Calculated properties

Formula & Space group & Case & Theory & Remark & Result \\
\hline
ScGeSbSe4 & R3m & neutral V(Se) defect (next to 3 Ge), periodic cell with 28 atoms & r2SCAN+rVV10 & - & DOS within ~0.4 eV of EF 0.344 states/eV per atom \\
tellurium(IV) oxide & Pmc2_1 & - & GW (G0W0@r2SCAN) & - & median optical transition energy 7.888 eV \\
BaSrO4 & Pmmm & - & LDA & doubtful: it includes the strain energy of another functional's geometry & E_mix (ref. SrO2 and BaO2, both Immm) 35.41 meV per atom \\
TiNbCo4Al2 & P-4m2 & neutral V(Nb) defect, periodic cell with 32 atoms & r2SCAN+rVV10 & - & DOS within ~0.4 eV of EF 0.710 states/eV per atom \\